DFT results

| Crystal | Space group | Case | Method | Remark | Result |
|---|---|---|---|---|---|
| RbCuPdF5 | Imma | (011) surface, ending in half a plane of Cu over RbF2 | r2SCAN | - | outward displacement of the outermost Cu atoms relative to the slab centre -0.96 Å |
| orthorhombic Ca2ZrO4 | Pbam, No. 55 | substitutional aluminum on the zirconium site | HSE06 | - | (-1/+1) thermodynamic transition level above the valence band edge 1.03 eV; (-1/+1) thermodynamic transition level below the conduction band edge 4.44 eV |
| monoclinic HfO2 | P21/c | La on Hf's site next to Mg on Hf's site | HSE06 | - | metastable (-3/-2) thermodynamic transition level above the valence band edge 1.83 eV; metastable (-3/-2) thermodynamic transition level below the conduction band edge 3.86 eV |
| tetragonal lead zirconate titanate 50/50 | P4mm, No. 99 | vacant titanium site, growth conditions most conducive to defect formation | r²SCAN with HSE06 band edges | further charges may be stable | formation energy for EF in the middle of the band gap 1.47 eV |
| HfNAt | Pmmn | - | r²SCAN+rVV10 | - | monolayer thickness t (top to bottom atomic plane) 6.39 Å; single-layer strain on separation from the parent crystal 0.0 %; interlayer spacing in the crystal 9.65 Å; distance of closest approach between atoms of different layers 4.28 Å |
| KSbS2 | C2/c | (001) surface, ending in S over KSb, from the bulk band edges | r²SCAN+rVV10 | - | ionization potential 4.8 eV |
| LaRuSi2 | P21/m | (001) surface, ending in Si over La | r2SCAN | - | outward displacement of the outermost Si atoms relative to the slab centre -0.21 Å |
| CaBe13 | Fm-3c | (110) surface, ending in half a plane of CaBe over Be | r2SCAN | - | surface energy 2.3 J/m^2 |
| paracelsian-type SrGa2Si2O8 | - | substitutional magnesium on the gallium site, reduced coordinates (0.43, 0.07, 0.73), position 4e | r²SCAN with HSE06 band edges | - | (-1/0) thermodynamic transition level above the valence band edge 2.16 eV; (-1/0) thermodynamic transition level below the conduction band edge 3.81 eV |
| tetragonal Ca2FeO3Br | P4/nmm, No. 129 | - | HSE06 | - | calculated electronic band gap of a single layer 3.88 eV |
| monoclinic calcium orthosilicate(001) surface | P21/c, No. 14 | outermost layer O, subsurface 2 Ca | r2SCAN | - | surface energy 1.1 J/m^2 |
| orthorhombic BaSrGa3(170) surface | Cmcm, No. 63 | outermost layer Ga (out of BaGa), subsurface Ba (out of BaGa), Ga, Ga, Ga (out of BaGa), Sr, Ba (out of BaGa) and Ga | r2SCAN | - | workfunction 3.0 eV |
| LaRu2RhB2 | Cmmm | (110) surface, ending in half a plane of LaRu over B | r2SCAN | - | surface energy 2.2 J/m^2 |
| trigonal GeSi7O16(01-11) surface | P3121, No. 152 | outermost layer 3 O, subsurface O, from the bulk band edges | r2SCAN | - | ionization potential 8.3 eV |
| tetragonal barium ditelluride | I4/mcm, No. 140 | vacant tellurium site | r²SCAN+rVV10 with HSE06 band edges | - | unpaired electron number in the q = 0 state 0.00; unpaired electron number in the q = -1 state 1 |
| monoclinic Ba3P2Se8 | P21/c, No. 14 | vacant barium site, reduced coordinates (0.42, 0.52, 0.33), position 4e | HSE06 | - | (-2/0) thermodynamic transition level above the valence band edge 0.63 eV; (-2/0) thermodynamic transition level below the conduction band edge 1.41 eV |
| tetragonal yttrium oxytelluride | I4/mmm, No. 139 | substitutional magnesium on the yttrium site, growth conditions most conducive to defect formation | r²SCAN with HSE06 band edges | further charges may be stable | formation energy for EF in the middle of the band gap 0.57 eV |
| monoclinic rubidium tetrabromoaurate(III) | P21/c, No. 14 | bromine self-interstitial | r²SCAN+rVV10 with HSE06 band edges | - | 0–0 transition energy for hole capture starting from charge state -1 1.76 eV; reorganization energy for hole capture by the q = -1 defect 0.70 eV; average phonon energy for hole capture in charge state -1 8 meV; lower bound on the Huang–Rhys factor S for hole capture in charge state -1 92.8; crossing-point barrier for nonradiative multiphonon hole capture by the center in charge state -1 0.41 eV; free-to-bound emission peak (radiative hole capture, initial q = -1) 1.07 eV |
| La2Ni4GaP3 | P-4m2 | (001) surface, ending in half a plane of Ni over La | r2SCAN | - | workfunction 3.5 eV |
| 4H-carborundum | - | interstitial zinc (Zn_i) diffusion, q = +2 | HSE06 | - | E_mig within the (0 0 1) plane 1.35 eV |
| orthorhombic boron thiophosphate(001) surface | I222, No. 23 | outermost layer 2 S, subsurface BP | r²SCAN+rVV10 | - | surface energy 0.1 J/m^2 |
| triclinic Ag2VO2(AsO4) | P-1, No. 2 | substitutional silicon on the vanadium site | r²SCAN with HSE06 band edges | - | ZPL energy for electron capture by the 0 charge state 1.59 eV; structural relaxation energy after a defect of charge 0 captures an electron 0.54 eV; average phonon energy for electron capture in charge state 0 62 meV; classical electron capture barrier for charge state 0 0.52 eV; photoluminescence peak energy for radiative recombination of a conduction-band electron with the defect in charge state 0 1.05 eV; 300 K emission peak width (FWHM) for capture of a CBM electron by the 0 charge state 0.47 eV |
| C28H24CoN4O10 | P-1 | (101) surface, ending in H over H2O (out of H3O), H2O (out of H2ON), CON (out of C2ON), C, CH (out of CH2O) and C, from the bulk band edges | r²SCAN+rVV10 | - | ionization potential 5.1 eV |
| tetragonal Ho2Cu2In(110) surface | P4/mbm, No. 127 | outermost layer Ho, subsurface 2 In and, on the other side, outermost layer Cu, subsurface Ho2Cu2 | r2SCAN | - | γ_avg 1.39 J/m^2; average tensile surface stress (τ11 + τ22)/2 1.0 N/m |